DFT results

Compound	System	Functional	Remark	E$_{em}$^vert (e⁻ capture, initial q = -1) [eV]	Vertical absorption energy for exciting an electron from the defect at charge -2 to the conduction band [eV]	Vertical emission energy for radiative capture of a hole by the defect in charge state -2 [eV]	Vertical photoionization energy for hole emission from charge state -1 [eV]
diamond (carbon)	Cd at a substitutional site, total spin moment of 1 μB in the -1 charge state and 0 μB in the -2 charge state	r2SCAN meta-GGA	such energies were too low in their lab check	1.19	1.36	3.00	3.16